Calculated properties

At the transition-state theory on PBEsol with r2SCAN+rVV10's prefactor level, a single tantalum adatom on copper (111) subjected to 1.5% in-plane biaxial compression (remark: not checked against measurements; only a scale, as the barrier is under 3 kT) shows a surface-diffusion hop rate per path, lowest-barrier direction, 25 °C of 2.3e+11 s⁻¹, a surface-diffusion hop rate per path, lowest-barrier direction, 100 °C of 3.4e+11 s⁻¹, a surface-diffusion hop rate per path, lowest-barrier direction, 250 °C of 5.3e+11 s⁻¹ and a surface-diffusion hop rate per path, lowest-barrier direction, 400 °C of 6.8e+11 s⁻¹.

At the transition-state theory on PBEsol with r2SCAN+rVV10's prefactor level, a single W adatom on Au(111) under 3% of biaxial compression (remark: not checked against measurements; the adatom is metastable, as it's lower once it enters or rearranges the surface; only a scale, as the barrier is under 3 kT) shows a surface-diffusion hop rate per path, lowest-barrier direction, 100 °C of 1e+11 s⁻¹, a surface-diffusion hop rate per path, lowest-barrier direction, 250 °C of 2.3e+11 s⁻¹ and a surface-diffusion hop rate per path, lowest-barrier direction, 400 °C of 3.6e+11 s⁻¹.

According to transition-state theory on PBEsol, a single Y adatom on the Pd(111) surface (remark: the same calculation in r2SCAN+rVV10 missed its lab check on barriers; only a scale, as the barrier is under 3 kT) has a surface-diffusion hop rate per path, lowest-barrier direction, 250 °C of 1.4e+11 s⁻¹ and a surface-diffusion hop rate per path, lowest-barrier direction, 400 °C of 2.5e+11 s⁻¹.

At the transition-state theory on r2SCAN+rVV10 with PBEsol's prefactor level, a single V adatom on Hf(0001) (remark: this method missed its lab check on barriers; the slab's magnetism may be an artefact) shows a surface-diffusion hop rate per path, lowest-barrier direction, 25 °C of 4.3e+10 s⁻¹.

According to transition-state theory on r2SCAN+rVV10, a single Ni adatom on Ru(0001) under 3% of biaxial compression (remark: not checked against measurements) has a surface-diffusion hop rate per path, lowest-barrier direction, 25 °C of 1e+09 s⁻¹, a surface-diffusion hop rate per path, lowest-barrier direction, 100 °C of 5.3e+09 s⁻¹, a surface-diffusion hop rate per path, lowest-barrier direction, 250 °C of 3.5e+10 s⁻¹ and a surface-diffusion hop rate per path, lowest-barrier direction, 400 °C of 1e+11 s⁻¹.

At the transition-state theory on r2SCAN+rVV10 with PBEsol's prefactor level, one Co adatom on strained Pt(111) (ε_xx = ε_yy = +3%) (remark: not checked against measurements; the slab's magnetism may be an artefact) shows a surface-diffusion hop rate per path, lowest-barrier direction, 25 °C of 7.4e+08 s⁻¹, a surface-diffusion hop rate per path, lowest-barrier direction, 100 °C of 4.3e+09 s⁻¹, a surface-diffusion hop rate per path, lowest-barrier direction, 250 °C of 3.2e+10 s⁻¹ and a surface-diffusion hop rate per path, lowest-barrier direction, 400 °C of 9.8e+10 s⁻¹.

At the transition-state theory on r2SCAN+rVV10 level, an isolated Ta atom adsorbed on the clean α-Al2O3(0001) surface (remark: this method missed its lab check on barriers; assumes that the spin changes freely along the path) shows a surface-diffusion hop rate per path, lowest-barrier direction, 25 °C of 7.1e-09 s⁻¹, a surface-diffusion hop rate per path, lowest-barrier direction, 100 °C of 0.00011 s⁻¹, a surface-diffusion hop rate per path, lowest-barrier direction, 250 °C of 6.8 s⁻¹ and a surface-diffusion hop rate per path, lowest-barrier direction, 400 °C of 3100 s⁻¹.

At the transition-state theory on rev-vdW-DF2 level, a single Hf adatom on TiN(111), with a full layer of O in the places of the next N (remark: the same calculation in r2SCAN+rVV10 missed its lab check on barriers; an idealized termination; the prefactor is assumed, and may be tenfold off) shows a surface-diffusion hop rate per path, lowest-barrier direction, 25 °C of 1.4e-07 s⁻¹, a surface-diffusion hop rate per path, lowest-barrier direction, 100 °C of 0.0015 s⁻¹, a surface-diffusion hop rate per path, lowest-barrier direction, 250 °C of 68 s⁻¹ and a surface-diffusion hop rate per path, lowest-barrier direction, 400 °C of 28000 s⁻¹.

At the transition-state theory on rev-vdW-DF2 with r2SCAN+rVV10's prefactor level, a single Bi adatom on clean AlN(10-10) (remark: the same calculation in r2SCAN+rVV10 missed its lab check on barriers; assumes that the spin changes freely along the path) shows a surface-diffusion hop rate per path, lowest-barrier direction, 25 °C of 9400 s⁻¹, a surface-diffusion hop rate per path, lowest-barrier direction, 100 °C of 420000 s⁻¹, a surface-diffusion hop rate per path, lowest-barrier direction, 250 °C of 3.2e+07 s⁻¹ and a surface-diffusion hop rate per path, lowest-barrier direction, 400 °C of 3.6e+08 s⁻¹.

According to transition-state theory on r2SCAN+rVV10, a single N adatom on W(100) (remark: this method missed its lab check on barriers; probably depends on the cell's size; the slab's magnetism may be an artefact) has a surface-diffusion hop rate per path, lowest-barrier direction, 25 °C of 0.37 s⁻¹, a surface-diffusion hop rate per path, lowest-barrier direction, 100 °C of 170 s⁻¹, a surface-diffusion hop rate per path, lowest-barrier direction, 250 °C of 180000 s⁻¹ and a surface-diffusion hop rate per path, lowest-barrier direction, 400 °C of 8.3e+06 s⁻¹.

According to transition-state theory on r2SCAN+rVV10, a single Co adatom on Ag(111) under 3% of biaxial tension (remark: not checked against measurements; only a scale, as the barrier is under 3 kT) has a surface-diffusion hop rate per path, lowest-barrier direction, 25 °C of 3.5e+11 s⁻¹, a surface-diffusion hop rate per path, lowest-barrier direction, 100 °C of 5.1e+11 s⁻¹, a surface-diffusion hop rate per path, lowest-barrier direction, 250 °C of 7.8e+11 s⁻¹ and a surface-diffusion hop rate per path, lowest-barrier direction, 400 °C of 9.9e+11 s⁻¹.

At the transition-state theory on r2SCAN+rVV10 level, a single Ti adatom on Al(111) under 1.5% of biaxial tension (remark: not checked against measurements; only a scale, as the barrier is under 3 kT) shows a surface-diffusion hop rate per path, lowest-barrier direction, 400 °C of 1.8e+11 s⁻¹.

At the transition-state theory on RPBE level, a single Hf adatom on the Fe(100) surface (remark: the same calculation in r2SCAN+rVV10 missed its lab check on barriers; a lower route may have been missed) shows a surface-diffusion hop rate per path, lowest-barrier direction, 25 °C of 69000 s⁻¹, a surface-diffusion hop rate per path, lowest-barrier direction, 100 °C of 2.1e+06 s⁻¹, a surface-diffusion hop rate per path, lowest-barrier direction, 250 °C of 1e+08 s⁻¹ and a surface-diffusion hop rate per path, lowest-barrier direction, 400 °C of 8.7e+08 s⁻¹.

According to transition-state theory on r2SCAN+rVV10, a single Ti adatom on the Mo(211) surface (remark: this method missed its lab check on barriers; the slab's magnetism may be an artefact) has a surface-diffusion hop rate per path, lowest-barrier direction, 25 °C of 490000 s⁻¹, a surface-diffusion hop rate per path, lowest-barrier direction, 100 °C of 1.1e+07 s⁻¹, a surface-diffusion hop rate per path, lowest-barrier direction, 250 °C of 4e+08 s⁻¹ and a surface-diffusion hop rate per path, lowest-barrier direction, 400 °C of 2.9e+09 s⁻¹.

According to transition-state theory on rev-vdW-DF2 with r2SCAN+rVV10's prefactor, one Ta adatom on a single-layer h-BN sheet (remark: the same calculation in r2SCAN+rVV10 missed its lab check on barriers; a closer site of lower spin may have been missed; functionals disagree on its spin) has a surface-diffusion hop rate per path, lowest-barrier direction, 25 °C of 1.7e+10 s⁻¹.

According to transition-state theory on rev-vdW-DF2, a single P adatom on bare CoSi2(111), ending in a Si-Co-Si trilayer (remark: the same calculation in r2SCAN+rVV10 missed its lab check on barriers; the prefactor is assumed, and may be tenfold off) has a surface-diffusion hop rate per path, lowest-barrier direction, 25 °C of 3.4e+07 s⁻¹, a surface-diffusion hop rate per path, lowest-barrier direction, 100 °C of 4.9e+08 s⁻¹, a surface-diffusion hop rate per path, lowest-barrier direction, 250 °C of 1.1e+10 s⁻¹ and a surface-diffusion hop rate per path, lowest-barrier direction, 400 °C of 6.6e+10 s⁻¹.